First-principles data

At the HSE06@PBE level, a two-dimensional crystal of BiTeI (bismuth telluride iodide) [P3m1] (2 layers thick) (remark: doubtful) shows an EA of 4.46 eV.

According to DFT (LDA), a sheet of SnGeSe2 [Pmc21] (1 layer) has a theoretical Eg^dir of 0.922 eV.

At the WC level, a (111) slab of vacancy-ordered double perovskite rubidium hexachlorotitanate (17.7 Å thick film) shows a VBM depth below vacuum of 6.52 eV.

At the DFT-PBE level, the (11-20) surface of NiFe [R-3m] (3.8 Å film) shows a WF of 4.24 eV.

According to DFT-r2SCAN, a (001) slab of Pb₃SSe₂ [Immm] (19.6 Å thick film) has a VBM depth below vacuum of 4.66 eV.

According to DFT-r2SCAN, a (110)-cut slab of ZrRu (ca. 11 Å thick) has a WF of 4.22 eV.

At the HSE06@PBE level, a two-dimensional crystal of ordered BiSbSe₁.₅S₁.₅ shows a VBM depth below vacuum of 6.09 eV.

At the DFT-r2SCAN level, a (100) slab of Sr₂Cs₅Sb₃ [I4/mmm] (5.9 Å thick film) (remark: doubtful: it includes the strain energy of another functional's geometry) shows an E_surf of 0.23 J m-2.

At the SCAN level, a neutral Zr vacancy in Zr4Co7Si6 [Im-3m] (34-atom cell, from the pure elements) (remark: doubtful: it includes the strain energy of another functional's geometry) shows an energy of formation of 4.27 eV.

According to DFT-r2SCAN, a (010) slab of ordered Mg₀.₅Zn₀.₅O [Cm] (6.5 Å thick film) has an average nearest-neighbor distance of 1.906 Å, a z_max − z_min of the slab's atomic positions of 4.984 Å and a closest atom–atom distance of 1.861 Å.

At the DFT-PBE level, NbSiC₂ [P6₃mc] shows a density of states N(E) averaged over approximately EF ± 0.2 eV of 0.410 states/eV per atom.

According to PET-OMat-S (machine-learned potential), ordered Si₀.₂₅Ge₀.₇₅ [Imm2] has a maximum zone-centre phonon frequency ω_max of the modelled cell of 377.1 cm⁻¹ and a ΔE_mix vs. P63/mmc Ge and P63/mmc Si of 15.28 meV/atom.

According to DFT-PBEsol, ordered Ba₀.₅Sr₀.₅TiO₃ [Cm] has a lattice parameter a of 5.578 Å, a unit-cell edge length b of 5.569 Å and a unit-cell edge length c of 7.875 Å.

At the DFT (LDA) level, a sheet of rhombohedral Bi2Se3 [R-3m] (3 layers) shows a VBM depth below vacuum of 5.61 eV.

At the DFT-r2SCAN level, the neutral point defect v(N) (next to 1 Ge and 2 Si) in ordered Ge₁.₅Si₁.₅N₄ [R3] (supercell size: 28 atoms) shows a total spin moment ms of the cell of 1 Bohr magnetons and a highest spin magnetic moment among all atomic sites of 0.214 Bohr magnetons.

At the DFT (LDA) level, In3AlTe4 [Cmcm] (remark: doubtful: the gap is so narrow that the bands may be inverted) shows an effective mass of electrons of 0.54 m₀.

According to SevenNet-l3i5 (machine-learned potential), CoAl2 [P-3m1] has a stiffness matrix element C44 of 26.45 GPa and a Poisson's ratio (Voigt–Reuss–Hill average) of 0.393.

At the DFT-PBEsol level, a (101) slab of tetragonal zirconium oxysulfide (9.3 Å thick film) shows an EA of 4.04 eV.

According to PBE0@PBE, a (110) slab of Li₃Cl₂I [I4/mmm] (11.0 Å thick film) has a theoretical band gap of 6.48 eV.

At the DFT-PBE level, the point defect In(Al) (site 3 of 4) in ordered AlP₀.₇₅As₀.₂₅ [R3m] (1-in-16 replacement) shows a ΔE_sub of 0.87 eV.

At the DFT-PBEsol level, the point defect Ga(Zn) in ordered Cd₀.₅Zn₀.₅TiO₃ [R3] (1-in-4 replacement) shows a highest spin magnetic moment among all atomic sites of 0.107 Bohr magnetons.

At the DFT-PBEsol level, Ca3La3CdPb [R-3m] shows a density of states N(E) averaged over approximately EF ± 0.4 eV of 1.048 states/eV per atom, a Voigt–Reuss–Hill shear modulus of 18.85 GPa, an E_Hill of 47.47 GPa, a stiffness matrix element C11 of 58.83 GPa, a stiffness matrix element C12 of 22.70 GPa and a stiffness matrix element C13 of 16.33 GPa.

At the MACE-MPA-0+D3(BJ) (machine-learned potential) level, the neutral point defect v(W) in WSe₂ (tungsten diselenide) [P6₃/mmc] (biaxially strained by -1.2% in the (0001) plane, supercell of 24 atoms, tungsten-rich) shows an energy of formation of 3.05 eV.

According to DFT (LDA), a sheet of InS [P63/mmc] (1 layer) has a VBM depth below vacuum of 6.60 eV.

At the DFT (LDA) level, the (100) surface of Li3PS2Se2 [P-421m] (9.2 Å film) shows an EA of 3.86 eV.

At the PET-OMat-S (machine-learned potential) level, the neutral point defect Fe(Mn) in Fe₃Mn [P4/mmm] (supercell of 32 atoms, under iron-rich conditions) shows an energy of formation of 0.05 eV.

When undoped MgSiO3 (enstatite, Pbca) is measured, the band gap is 8.8 eV (300 K, normal-incidence specular reflectance). At the DFT-r2SCAN level, the point defect Sn(Mg) in akimotoite (magnesium metasilicate) (1-in-14 replacement) shows a theoretical largest eigenvalue gap in the neighborhood of the Fermi level of 3.889 eV and a theoretical HOMO-LUMO gap of 3.889 eV.

According to DFT (LDA), the neutral point defect Se(W) in WSeTe [P-3m1] (pure-element reservoirs, 24-atom supercell) (remark: doubtful: it includes the strain energy of another functional's geometry) has an energy of formation of 3.24 eV.

At the DFT-r2SCAN level, a (10-10) slab of MnBi (manganese bismuth) [P6₃/mmc] (3.7 Å thick film) shows a total magnetic moment per atom of 1.84 μ_B/atom.

At the PBEsol+U level, a (001)-cut slab of PbS (lead(II) sulfide) (approximately 15 Å thick, with Zn on the outermost Pb sites) shows a WF of 5.36 eV.

According to EAM (force field), a (100) slab of WTi [P2₁/m] (10.9 Å thick film) has an E_surf of 2.30 J m-2.

At the RPBE+D3 level, a two-dimensional crystal of SnSSe [P3m1] (4 layers thick) (remark: doubtful) shows a VBM depth below vacuum of 5.99 eV.